DFT results

Compound & Symmetry & Case & Method & Remark & Result \\
\hline
ordered Hf$_{0.5}$Zr$_{0.5}$O$_{2}$ & Pc, no. 7 & nearest-neighbor Sr$_\text{Hf}$–Ta$_\text{Hf}$ pair, polar orthorhombic phase, Hf and Zr in alternate (001) planes, charge -1, atom: O with 1 Ta at 1.86 Å, 1 Zr at 2.19 Å and 1 Sr at 2.44 Å, 1.9 Å from the defect & r²SCAN ΔSCF & such values missed their lab check & core-level O 1s binding-energy shift (relative to the same site in the perfect crystal) 0.12 eV; core-level O 1s binding-energy shift (relative to the mean over O's sites in the perfect crystal) -0.10 eV; initial-state part of the O 1s shift (relative to the same site in the perfect crystal) 0.25 eV; final-state (screening) part of the O 1s shift (relative to the same site in the perfect crystal) -0.13 eV \\
surface reaction CHCHCH_ads → C$_{2}$H$_{2}$_ads + CH_ads on NiAl(100), Al termination & - & - & rev-vdW-DF2 & this method missed its lab check; a much lower path may exist & activation barrier from the adsorbed reactant 2.06 eV \\
bare monoclinic ZrO$_{2}$(001) substrate & - & ordered monolayer of the phosphonic acid C12H27O3P (R-PO(OH)2 → RPO3H* + H*, R = dodecyl, H* on a surface anion) & rev-vdW-DF2 & not checked against measurements; the surface may rebuild to a lower form; a small difference, which magnifies errors; at one density or more, includes a rearrangement of the surface; at one density or more, protons moved, so the layer isn't quite the equation's product & reaction energy per added molecule (on going from 2.48 to 3.73 per nm², negative if favourable) -3.6 eV \\
a-In-Zn-O (cation ratio In:Zn = 2:1) & - & O atom (bonded to 3 In; 2.67 Å from the defect) at interstitial H (charge -1; as H on metal; nearest metals Zn at 1.7 Å, In at 2.1 Å, In at 2.2 Å, In at 3.0 Å and In at 3.0 Å) & r2SCAN & not checked against measurements; a learned potential made the glass; usually not the lowest form at this charge; without the cell's charged background, about 0.2 eV higher per unit of positive charge; with the core hole its sign may differ & initial-state O 1s binding-energy shift (relative to its element's mean in the defect-free film) -0.31 eV; initial-state O 1s binding-energy shift (relative to the same atom without the defect) -0.14 eV \\
C (carbon) & Fd$\bar{3}$m, no. 227 & Nb$_\text{C}$, charge 0, spin 1/2, about D2d symmetry, nucleus: C with 4 C at 1.53 to 1.55 Å, 4.39 Å from the atom with the most spin, mean of 8 alike & HSE06 & - & principal ¹³C hyperfine value (smallest in size) 1.86 MHz; principal ¹³C hyperfine value (middle in size) 1.93 MHz; principal ¹³C hyperfine value (largest in size) 2.60 MHz; core-polarization part of the isotropic ¹³C hyperfine coupling 0.03 MHz \\
monoclinic ZrO$_{2}$, space group P21/c, doped with aluminum (12.5% of cation sites) and containing 3.12% compensating oxygen vacancies & - & clamped to the polar phase's (001) plane at -2% biaxial strain, in its own lowest orientation, one quasi-random Zr28Al4O62 cell & PBEsol & not checked against measurements & shortest edge of the pseudocubic cell 4.919 Å; middle edge of the pseudocubic cell 5.120 Å; longest edge of the pseudocubic cell 5.310 Å \\
Si–H bond cleavage in the silicon cluster model Si(SiH$_{3}$)$_{3}$-H by OH⁻ in aqueous solution & - & no further explicit waters, etchant at 1 mol/L, associative path & ωB97M-V/C-PCM//B3LYP-D4 & this method missed its lab check; no saddle was found, so a constrained structure stands in for it; with so few waters the separated reactants lie too high, so the etchant seems too reactive & Gibbs energy of the first transition state relative to the separated reactants (Si-O forms, 25 °C) 25.2 kJ/mol \\
amorphous In-Ga-Zn oxide (In:Ga:Zn = 1:3:6) & - & In atom (bonded to 5 O; 3.73 Å from the defect) at an O vacancy (charge +2; the missing O was bonded to 3 In and 1 Zn; nearest metals Zn at 2.4 Å, In at 2.4 Å, In at 2.5 Å, In at 2.7 Å and In at 2.9 Å) & HSE06 on r²SCAN geometries & such values missed their lab check, which had only other elements; a learned potential made the glass; includes a lasting rearrangement of the glass & quadrupole coupling C_Q of ¹¹⁵In -190 MHz \\
a-In-Zn-O (cation ratio In:Zn = 5:1) & - & O atom (bonded to 3 In; 2.95 Å from the defect) at interstitial H (charge -1; as H on metal; nearest metals In at 1.9 Å, In at 2.0 Å, In at 2.9 Å, In at 3.1 Å and In at 3.3 Å) & LAK on r²SCAN geometries & such values missed their lab check; a learned potential made the glass; usually not the lowest form at this charge; includes a lasting rearrangement of the glass & quadrupole coupling C_Q of ¹⁷O 3.03 MHz \\
a-InGaZnO (In:Ga:Zn = 1:2:1) & - & O atom (bonded to 2 In and 2 Zn; 2.86 Å from the defect) at an O vacancy (charge 0; the missing O was bonded to 1 In and 2 Ga; nearest metals Ga at 1.5 Å, Ga at 1.6 Å, In at 2.3 Å, Zn at 2.9 Å and Zn at 2.9 Å) & r2SCAN & not checked against measurements; a learned potential made the glass; with the core hole its sign may differ & initial-state O 1s binding-energy shift (relative to its element's mean in the defect-free film) 0.06 eV; initial-state O 1s binding-energy shift (relative to the same atom without the defect) 0.15 eV \\
SiBCN glass (H atomic fraction 8%, model stoichiometry Si$_{28}$B$_{24}$N$_{54}$C$_{8}$H$_{10}$) & - & reaction B-C + CH3OH → B-OCH3 + H-C of one molecule with one B-C bond, lowest found in a search over such bonds & rev-vdW-DF2 on r²SCAN+rVV10 geometries & barely checked against measurements; the glass is a bond-switching model; this glass's gap and easiest reactions may be those of defects; probably about 0.2 eV too low, to judge by coupled cluster on molecules; the molecule may have easier ways to react & transition-state energy (relative to the free gas and the empty glass) 0.89 eV \\
4H-carborundum & P6$_{3}$mc, no. 186 & nearest-neighbor B$_\text{Si}$–V$_\text{C}$ pair, 4H polytype, charge 0, Cs symmetry, local vibrational mode: the highest of 2, mostly of atoms other than the defect's B, in a phonon gap & HSE06 at r²SCAN's lattice & its lab check passed, but had no case like this & harmonic wavenumber 718 cm-1 \\
Si–Ge bond cleavage in Si(OH)$_{2}$F-GeH$_{3}$ (a cluster model of SiGe) by HF in aqueous solution & - & 3 further explicit waters, etchant at 1 mol/L, associative path & ωB97M-V/SMD//B3LYP-D4 & this method missed its lab check; the change with temperature is unreliable; ωB97M-V's barriers for Ge and SiGe are far above those from measured etch rates & Gibbs energy barrier at 80 °C (largest rise from the reactants or any minimum reached first) 67.2 kJ/mol; log10 of the Eyring rate per bond in s⁻¹ (80 °C, 1 mol/L of etchant) 2.9 \\
alpha-aluminium oxide & R$\bar{3}$c, no. 167 & nearest-neighbor Mg$_\text{Al}$–Y$_\text{Al}$ pair, charge +1, spin 1, about C1 symmetry, nucleus: Al with 6 O at 1.80 to 2.13 Å, 2.13 Å from the atom with the most spin & DD-PBE0 on HSE06 geometries & - & quadrupole coupling eQVzz/h of ²⁷Al 7.13 MHz; net spin on the atom (in its Voronoi cell) -0.014 electrons \\
the reaction Ir(EtCp)(chd)* → Ir(EtCp)* + chd* on Ir(211) precovered with 1.6 (EtCp) per nm² & - & 1.82 nm² cell, chd: 1,3-cyclohexadiene & harmonic transition-state theory on r²SCAN+rVV10//rev-vdW-DF2 & the same calculation in rev-vdW-DF2 missed its lab check on clean surfaces' barriers; an adsorbate's ring lies on the surface, and has nearly left its metal; may be too fast, as any rise to the separated fragments isn't counted & log10 of the forward rate constant in s⁻¹ (200 °C) 5.0; log10 of the forward rate constant in s⁻¹ (300 °C) 6.6; log10 of the forward rate constant in s⁻¹ (400 °C) 7.7 \\
AbA/BaB/AcA/CbC/BcB-stacked 5-layer WS$_{2}$ & - & sites lettered from the bottom, anions in capitals & optB86b-vdW & not checked against measurements; this method probably binds layers somewhat too strongly & interlayer binding energy (per interface) 25.26 meV/Å² \\
Al$_{0.25}$Ga$_{0.75}$N(0001) with an overlayer of Al$_{2}$O$_{3}$ & - & Ga atom (bonded to 1 O at 1.84 Å and 3 N at 1.94 Å; bonded to the added O; 1.1 Å into the Al0.25Ga0.75N from the interface at the Ga face (0001) of Al0.25Ga0.75N) at a Ga dangling bond (backed by three N) with added OH (charge 0; 0.3 Å into the amorphous Al2O3 from the interface at the Ga face (0001) of Al0.25Ga0.75N) in a stack & HSE06 & one small model of the interface; the glass has partly ordered & intrinsic-atomic-orbital (IAO) charge of Ga (ground state) 0.94 e \\
rutile germanium oxide & - & Os$_\text{Ge}$, net spin 0 μB at charge +2 and 1 μB at charge +1 & HISS + one-dimensional multiphonon theory with HSE06 coupling & a lower electronic state was found; other routes probably dominate; such values missed their lab check badly, and real capture can be far faster & direct multiphonon capture cross-section at 300 K (hole capture at charge +1) 3.5e-23 cm² \\
surface reaction (CH$_{3}$)$_{3}$CNH$_{2}$_ads → CH$_{3}$C(CH$_{2}$)(CH$_{3}$)NH$_{2}$_ads + H_ads on Ru(0001) with 2.9 × 10¹⁴ cm⁻² of preadsorbed PF$_{3}$ & - & 1.02 nm² cell & rev-vdW-DF2 & - & C-H distance in the transition state (breaking bond) 1.59 Å; magnitude of the transition state's imaginary frequency (rigid slab) 936 cm-1; net Bader charge on the adsorbate in the transition state 0.06 e; zero-point correction to the forward barrier -0.15 eV \\
amorphous HfO$_{2}$ slab, bare before O was replaced by 2 Cl at 2.5 per nm² & - & recoil ejection of HfCl from the surface, kick along the outward normal to the group HfCl as a whole with ligands that it shared with its neighbours, which has 3 Hf-O, 3 Hf-Cl and 1 Cl-Hf bonds to the surface and whose Hf lies 3.63 Å below the highest atom, 1.19 nm² cell at 0 K, one trajectory after a recoil of 19.79 eV & r²SCAN molecular dynamics & may be off, as the trajectory didn't conserve energy well; a learned potential made the glass & gain in potential energy (at 13.94 fs) 2.48 eV; gain in potential energy (at 25.82 fs) 5.14 eV; gain in potential energy (at 40.99 fs) 7.57 eV; gain in potential energy (at 58.67 fs) 9.22 eV; gain in potential energy (at 79.24 fs) 10.22 eV; gain in potential energy (at 103.26 fs) 10.91 eV \\
W substituting for Ga, with F added, near the a-HfO$_{2}$/a-InGaZnO$_{4}$ interface & - & 1.4 Å into the amorphous InGaZnO4 from interface 1 & HISS & one site in one model; includes a wider rearrangement of the stack; not checked against measurements & binding energy (positive if bound) relative to a free F atom (charge +2 before and after) 4.01 eV; binding energy (positive if bound) relative to a free F atom (charge +1 before and after) 5.79 eV; binding energy (positive if bound) relative to a free F atom (Fermi level at the VBM of amorphous InGaZnO4) 0.07 eV; binding energy (positive if bound) relative to a free F atom (Fermi level at mid-gap of amorphous InGaZnO4) 1.84 eV; binding energy (positive if bound) relative to a free F atom (Fermi level at the CBM of amorphous InGaZnO4) 3.67 eV \\
a-Ga-Zn-O (cation ratio Ga:Zn = 2:1) & - & random atom, defect-free & LAK ΔSCF on r²SCAN geometries & not checked against measurements; a learned potential made the glass & core-level Ga 2p binding-energy shift (relative to its element's mean in the defect-free film, mean over 16 sites) -0.05 eV; core-level Ga 2p binding-energy shift (relative to its element's mean in the defect-free film, lowest of 16 sites) -0.50 eV; core-level Ga 2p binding-energy shift (relative to its element's mean in the defect-free film, highest of 16 sites) 0.31 eV; scatter (1σ) of the core-level Ga 2p binding-energy shift (over 16 sites) 0.22 eV; core-level O 1s binding-energy shift (relative to its element's mean in the defect-free film, mean over 64 sites) 0.04 eV; core-level O 1s binding-energy shift (relative to its element's mean in the defect-free film, lowest of 64 sites) -1.07 eV \\
H migration (outward) at Al$_{3}$Ta(110) (Al termination) & - & 1.4 H atoms/nm², from its most stable site 2.15 to 5 Å deep to that up to 2.15 Å deep, no tunneling & RPBE + harmonic transition-state theory on rescaled rev-vdW-DF2 geometries and vibrations & not checked against measurements & log10 of the rate constant in s⁻¹ (200 °C) 9.3; log10 of the rate constant in s⁻¹ (300 °C) 9.9; log10 of the rate constant in s⁻¹ (400 °C) 10.4 \\
low quartz (silicon(IV) oxide) & - & nearest-neighbor Sn$_\text{Si}$–Na$_\text{i}$ pair, charge +1, atom: Na with 6 O at 2.19 to 2.47 Å and 1 Si at 2.79 Å, part of the defect & r²SCAN ΔSCF & such values missed their lab check, which had only other elements & core-level Na 1s binding-energy shift (relative to interstitial Na at charge +1) -0.12 eV; initial-state part of the Na 1s shift (relative to interstitial Na at charge +1) -0.08 eV; final-state (screening) part of the Na 1s shift (relative to interstitial Na at charge +1) -0.04 eV \\
Al(CH3CH(CH2)CH3)2Cl adsorbed on Al-terminated D023-ZrAl3(110) & - & - & rev-vdW-DF2 & this method missed its lab check; some starts fell apart, so it may be short-lived & adsorption energy (negative if bound) -1.65 eV; formation energy (against Al(s), CH4(g), HCl(g) and H2(g)) 2.36 eV \\
A-type lanthanum(III) oxide & - & Sb$_\text{La}$, net spin 1 μB at charge +1 and 0 μB at charge 0 & HISS & one charge is never the lowest (negative U) & mass-weighted displacement ΔQ between the charge states (+1/0) 2.76 amu^½ Å; largest displacement of an atom between the charge states (+1/0) 0.14 Å \\
amorphous In-Ga-Zn oxide (In:Ga:Zn = 10:1:1) & - & Zn atom (neighbours O at 1.91, 2.02, 2.06, 2.17 and 2.30 Å; nearest metal In at 3.16 Å), defect-free, quenched sample 5 & r2SCAN & not checked against measurements; a learned potential made the glass & initial-state Zn 1s binding-energy shift (relative to its element's mean in the defect-free film) -0.26 eV \\
amorphous In-Ga oxide (In:Ga = 1:5) & - & O atom (bonded to 2 In and 1 Ga; 2.77 Å from the defect) at an O vacancy holding two H (charge 0; as two H on metals; the missing O was bonded to 3 Ga; nearest metals Ga at 2.0 Å, Ga at 2.1 Å, Ga at 2.5 Å, Ga at 3.4 Å and In at 3.5 Å) & r2SCAN & such values missed their lab check; a learned potential made the glass; the sign means little, as η is near 1 & quadrupole coupling C_Q of ¹⁷O 4.98 MHz; field-gradient asymmetry η 0.98 \\
substitutional Os on the Pt site in freestanding 1T-PtS$_{2}$ monolayer & - & - & dielectric-dependent range-separated hybrid r²SCAN & - & most stable charge with Fermi level in mid gap 0.00 e; highest stable charge 1 e; lowest stable charge -1 e \\
a-In-Ga-O (cation ratio In:Ga = 2:1) & - & In atom (bonded to 6 O; to 5 O without the defect; 3.98 Å from the defect) at interstitial H (charge -1; as H on metal; nearest metals In at 1.9 Å, In at 2.3 Å, Ga at 3.0 Å, Ga at 3.1 Å and In at 3.2 Å) & r2SCAN & not checked against measurements; a learned potential made the glass; usually not the lowest form at this charge; without the cell's charged background, about 0.2 eV higher per unit of positive charge; with the core hole its sign may differ & initial-state In 1s binding-energy shift (relative to its element's mean in the defect-free film) 0.12 eV; initial-state In 1s binding-energy shift (relative to the same atom without the defect) -0.20 eV \\
clean Rh(111) & - & C atom (in C8H13Pt; bonded to 3 H and Pt; C-Pt 2.05 Å) of the adsorbed product of the step Pt(MeCp)Me3 → Pt(MeCp)Me2* + Me*, coverage 1.01 per nm² & r²SCAN ΔSCF on r²SCAN+rVV10 geometries & not checked against measurements; the product may have lower forms & initial-state part of the C 1s shift (relative to C bonded to 3 H and Pt in gaseous Pt(MeCp)Me3, after adding the adsorbate-free surface's work function) 1.11 eV \\
rutile TiO$_{2}$ codoped with 1 Lu_Ti and 1 Ta_Ti per 16 f.u. & - & lowest arrangement found, stress-free, space group Cm & PBEsol & not checked against measurements; the rutile cell can't hold a distortion that may lower it & lowest zone-center optical phonon (48-atom cell, no LO-TO splitting) 42 cm-1; highest zone-center optical phonon (48-atom cell, no LO-TO splitting) 822 cm-1 \\